Computed values

HSE06 gives V_N near the Al2O3/GaN(0001) interface (depth 3.5 Å in GaN, interface 2 = N-polar (000-1) GaN meeting Al2O3, 4 Ga nearest neighbours) (remark: one site in one model; a metastable level; not converged with the cell's size; this method missed its lab check; includes rebonding) a Franck–Condon (vertical) charge transition level, +3 → +2, above the GaN valence band edge of 1.90 eV, a relaxation energy after the vertical transition from charge +3 to +2 of 1.17 eV, a Franck–Condon (vertical) charge transition level, +2 → +3, above the GaN valence band edge of -0.26 eV, a relaxation energy after the vertical transition from charge +2 to +3 of 0.99 eV and a configuration coordinate displacement ΔQ for the +3/+2 transition of 6.2 amu^½ Å.

ωB97M-V//ωB97X-D3(BJ) predicts that the gas-phase dissociation SiH2(OEt)⁺ → SiH(OEt)⁺ + H (remark: not checked against measurements) has a reaction energy for dissociation at 0 K of 3.70 eV.

HSE06 gives Bi incorporated on the Si sublattice (Bi_Si) in α-Si3N4 (Wyckoff position 6c, 4-fold coordinated by N, mean distance 1.74 Å, elemental reservoirs) (remark: an unsure finite-size correction; not checked against measurements) a formation energy in the -5 charge state with the Fermi level at the valence band maximum of 32.91 eV.

ωB97X-D3(BJ) predicts that gaseous YO(OH)⁺ (doublet, cation of: hydroxooxoyttrium) has a center-to-ligand d_min(Y–O) of 1.922 angstrom, a maximum Y–O distance (central atom to ligand) of 2.020 angstrom and an angle between two Y–O bonds of 109 degrees.

scalar-relativistic r2SCAN predicts that an isolated pair of neutral Si and P atoms (lowest electronic state found) has an E_HOMO at R = 0.125 Å of -4.38 eV, an E_HOMO at R = 0.15 Å of -4.88 eV, an E_HOMO at R = 0.2 Å of -5.64 eV, an E_HOMO at R = 0.25 Å of -5.88 eV, an E_HOMO at R = 0.3 Å of -5.07 eV and an E_HOMO at R = 0.35 Å of -6.64 eV.

r2SCAN gives Si incorporated on the Y sublattice adjacent to an O vacancy (Si_Y–V_O) in cubic Y2O3 (space group Ia-3, No. 206) (most stable configuration of each charge state) (remark: not checked against measurements) a lowest diagonal component of the elastic dipole tensor in its principal axes, for charge state +3 and a Fermi level at the valence band edge (positive if it swells the crystal) of -14.8 eV, an intermediate principal double-force moment of the defect (elastic dipole, positive = expansive), charge +3, Fermi level at the top of the valence band of -7.8 eV and a most positive principal value of the elastic dipole tensor for charge state +3, Fermi level pinned at the VBM (positive for an expansive defect) of -3.3 eV.

ωB97M(2)//PBE0-D3(BJ) gives the gas-phase reaction Ga(OEt) → Ga(OH) + C2H4 (remark: not checked against measurements) a single-step barrier height in enthalpy at 298 K of 265.9 kJ mol⁻¹.

LAK on r2SCAN geometries gives an O atom (bonded to 3 In and 1 Zn; 3.32 Å from the defect) at an O vacancy (charge +2; the missing O was bonded to 3 In; nearest metals In at 2.3 Å, In at 2.4 Å, In at 2.7 Å, Ga at 3.0 Å and Zn at 3.1 Å) in non-crystalline In–Ga–Zn oxide with [In]:[Ga]:[Zn] = 4:2:3 (remark: such values missed their lab check; a learned potential made the glass; includes a lasting rearrangement of the glass) a C_Q (e²qQ/h) of ¹⁷O of -4.29 MHz.

ωB97M-V without VV10//ωB97X-D3(BJ) gives gaseous ZrCl4(OH2) (name: aquatetrachlorozirconium) (remark: not checked against measurements) an orientationally averaged static electronic polarizability of 15.7 Å^3.

r2SCAN predicts that cubic C (space group Fd-3m, No. 227) ((110) biaxial tension, equal in-plane strains, zero out-of-plane normal stress) (remark: not checked against measurements) has a theoretical strength σ_th under biaxial loading (first maximum of true stress vs. strain) of 93.1 GPa, an engineering strain at the ideal biaxial strength of 16 % and a σ_ideal/M_biaxial of 0.073.

HISS predicts that an N dangling bond (backed by two Si) near the interface of nitrided SiO2 on Si0.75Ge0.25(110) strained to Si (0.3 Å into the amorphous SiO2 from interface 2, total charge +1, reaction: N-H + H in a bond of the channel → bare N + H2) (remark: one path at one site in one model; the atom ends bonded to another, not bare; a route with other bond changes is lower; not checked against measurements) has a reverse barrier of 2.02 eV.

ωB97M-V//ωB97X-D3(BJ) gives the gas-phase dissociative ionization e⁻ + Mg(SMe)2 → Mg(SMe) + SMe⁺ + 2 e⁻ (remark: not checked against measurements) a thermodynamic threshold (T = 0 K) of 12.43 eV.

ωB97M-V//ωB97X-D3(BJ) predicts that the ReBr3⁺ + Br dissociation pathway of isolated ReBr4⁺ (remark: not checked against measurements) has a reaction energy for dissociation at 0 K of 2.63 eV.

r2SCAN-D4//ωB97X-D3(BJ) predicts that the reaction GeH2Cl(g) + e⁻ → GeH2⁺(g, loosely bound complex) + Cl⁻(g) + e⁻ (remark: not checked against measurements) has a thermodynamic threshold (T = 0 K) of 8.60 eV.

ωB97M-V//r2SCAN+rVV10 gives isopropoxodimethylaluminium adsorbed on a full inhibitor layer of (dimethylamino)trimethylsilane (bound by SiMe3(NMe2) + H* → SiC3H9* + C2H7N; 2.8 per nm²) on amorphous SiO2 with 4.1 OH per nm² (1.45 nm² cell) (remark: not checked against measurements; one patch of a glass that a learned potential made; the slab has a lower form) an adsorption energy for molecular (undissociated) adsorption, negative if favourable of -0.75 eV.

ωB97X-D3(BJ) gives gaseous GaClI2 (name: chlorodiiodogallium) a R_Ga–Cl of 2.121 angstrom, a center-to-ligand Ga-I separation of 2.434 angstrom, a θ(Cl–Ga–I) of 119 degrees and an angle between two Ga–I bonds of 122 degrees.

rev-vdW-DF2 gives an antiparallel bilayer of ZrS2 on H-MoTe2 in AbA CbA stacking (anion positions in capital letters, lowest plane first, strained to remove the lattice mismatch) (remark: not checked against measurements; rough, as the gap is nearly or fully closed) an out-of-plane potential difference (top minus bottom, in vacuum) of -467.6 mV, an interlayer shear mode (SM) frequency for rigid layers of 20.1 cm-1 and an ω_LBM (rigid layers) of 34.9 cm-1.

ωB97M-V/C-PCM//B3LYP-D4 with no outer waters predicts that the aqueous equilibrium [TiO(H2O)5]²⁺ + C2H4O2 ⇌ [TiO(C2H4O2)(H2O)4]²⁺ + H2O (ligand, in any protonation state: acetate) (remark: not checked against measurements, and ωB97M-V/SMD's mean absolute error on binding constants is 8.1 log units) has a log_10 K (25 °C) of -2.5.

r2SCAN ΔSCF gives a Zn atom (neighbours O at 1.93, 1.94, 2.04 and 2.10 Å; nearest metal Zn at 2.79 Å) in amorphous In-Zn oxide (In:Zn = 1:5) (defect-free, quenched sample 2) (remark: not checked against measurements; a learned potential made the glass) a Zn 2p BE shift vs. mean Zn BE of the defect-free film of 0.03 eV.

HSE06 gives an As atom (bonded to 1 Al at 2.45 Å and 3 Ga at 2.46 Å; 7.8 Å into the Al0.25Ga0.75As from the interface) in a stack of Al0.25Ga0.75As/GaAs(001) with the Al0.25Ga0.75As coherently strained to the substrate (remark: one small model of the interface; the alloy is an ordered stand-in) a ground-state intrinsic atomic orbital charge q_IAO of As of -0.14 e.

RPBE//rev-vdW-DF2 predicts that the reaction Zn(iPr-amd)(C2H5)* → Zn(C2H5)* + iPr-amd* on Co(0001) (iPr-amd: N,N'-diisopropylacetamidinate) has a saddle-point energy with respect to the gaseous reactant of 0.85 eV.

LAK + Landauer transport gives F at the Σ3 (111)[1-10] symmetric tilt grain boundary (coherent twin) in fcc Cu (substituting for Cu, 6.02 solute atoms per nm²) (remark: the same calculation in r2SCAN missed its lab check on pure metals' clean boundaries; the solute hardly binds there; the solute's site lies off the boundary plane; may not be converged) an added area-specific resistance vs. the undoped boundary of 1.22 fΩ m², an area-normalized resistance of 1.25 fΩ m², an electron reflection coefficient R (mean) of 58.2 % and a specific Landauer conductance (per unit area) of 0.4663 ×10¹⁵ S/m².

RPBE//r2SCAN+rVV10 gives the etch step (*Si)3SiH + Br2(g) → (*Si)2SiHBr + *SiBr (Br2 breaking the Si-Si back bond) on Si(111) with one H bonded to every outermost Si atom (cell area 1.15 nm²) (remark: r2SCAN+rVV10 missed its lab check on barriers; a ligand bridges two atoms, which the equation doesn't show; a lower path may exist; other bonds change too) a reverse barrier of 0.27 eV.

B2GP-PLYP-D3(BJ)//ωB97X-D3(BJ) gives gaseous PbH2 (name: lead dihydride) (remark: not checked against measurements) a vertical IP of 9.01 eV, an ionization energy (adiabatic, cation in loosely held pieces) of 6.58 eV, an EA_vert of 0.94 eV, an adiabatic EA of 0.97 eV and an anion vertical detachment energy of 0.97 eV.

LDA predicts that wurtzite GaN with B on 12.5% of the cation sites (stress-free, one quasi-random Ga42B6N48 cell) (remark: not checked against measurements) has a static relative permittivity ε_r normal to c at constant strain of 9.94 and a static dielectric tensor component ε_33 at fixed strain of 11.13.

r2SCAN-D4//ωB97X-D3(BJ) gives the reactant complex of the gas-phase insertion ScBr3 + SiCl2 → Sc(SiBrCl2)Br2 (singlet) (remark: not checked against measurements) a H(298 K) − ΣH(free reactants, 298 K) of -125.8 kJ mol⁻¹.

r2SCAN+rVV10 gives CoCp2 adsorbed on amorphous InGaZnO4 with 6.9 OH per nm² (undissociated, 0.86 molecules/nm²) (remark: the gap nearly closes, so it's sensitive to the cell and method; one small patch, and a learned potential made the glass; the surface is metastable, as it has a lower form) a net Bader charge of the adsorbate of 0.27 e, a shift in the local vacuum level above the surface upon adsorption of -1.04 eV and a modulus of the adsorbate's Hirshfeld-projected spin magnetic moment of 0.69 μ_B.

PBEsol on HSE06 geometries predicts that interstitial H (charge -1; 0.6 Å into the amorphous SiO2 from the interface at the Si face (0001) of 4H-SiC; nearest its centre are H at 0.0 Å, Si at 1.5 Å and O at 2.7 Å) in a stack of 4H-SiC with SiO2 films on its polar faces (remark: atoms' shifts narrowly missed their lab check; one small model of the interface) has a defect-induced initial-state Si 2p core-level shift for one atom 1.5 Å from the defect center of -0.90 eV, a defect-induced initial-state O 1s core-level shift for one atom 2.7 Å from the defect center of -0.36 eV, a defect-induced initial-state Si 2p core-level shift for one atom 2.7 Å from the defect center of -0.34 eV, an initial-state ΔBE(C 1s) due to the defect (single atom, lower ΔBE of 2 site types 2.7 Å from defect center) of -0.67 eV, an initial-state contribution to the defect-induced C 1s binding-energy shift ΔE_B of an individual atom 2.7 Å from the defect center (algebraically higher of 2 distinct shifts at that distance) of 0.11 eV and a defect-induced initial-state C 1s core-level shift for one atom 2.8 Å from the defect center of -0.64 eV.

ωB97M-V/C-PCM//B3LYP-D4 predicts that the aqueous cleavage of the Si-N bond of Si(NH2)2F-N(SiH3)2 (a cluster model of silicon nitride) by water (3 further explicit waters, in pure water, associative path) (remark: this method missed its lab check; in ωB97M-V/SMD it lies below a neighboring minimum, so is no barrier from that side) has an activation free energy from the separated reactants to the first transition state (Si–O bond formation) at 25 °C of 48.6 kJ mol⁻¹, a ΔG‡ of TS5 measured from the separated reactants (H-transfer step, 25 °C) of 30.3 kJ mol⁻¹ and a Gibbs energy of the seventh transition state relative to the separated reactants (Si-N breaks, 25 °C) of 24.3 kJ/mol.

RPBE gives the asymmetric 70.5° tilt grain boundary about [110], (0 0 1)/(-2 2 1) in bcc Mo (remark: not checked against measurements) a GBE of 1.25 J/m^2.

a collision-limit estimate on ωB97M(2)//PBE0-D3(BJ) with Lindemann falloff gives the gas-phase reaction Al(C2H5)F2 → Al(CH2)F2 + CH3 (remark: not checked against measurements) a log10 of the upper limit to the rate constant in s⁻¹ at 300 °C in 100 Pa of N2 of -13.7.

ωB97M-V/SMD//B3LYP-D4 gives the aqueous cleavage of the Si-N bond of Si(NH2)(OH)2-NH2 (a cluster model of silicon nitride) by HF with H3O⁺ (3 further explicit waters, etchant at 1 mol/L, its parts already together, associative path) (remark: this method missed its lab check) an electronic energy of INT3 (adduct) relative to the separated reactants of -189.0 kJ mol⁻¹, a ΔE_elec of TS4 (Si–O cleavage) vs. separated reactants of -169.3 kJ mol⁻¹, a ΔE(INT4, adduct) vs. separated reactants of -204.5 kJ mol⁻¹, an electronic energy of the fifth transition state relative to the separated reactants (Si-N breaks and H transfer) of -138.0 kJ/mol and a product complex (PC) electronic energy relative to infinitely separated reactants of -239.3 kJ mol⁻¹.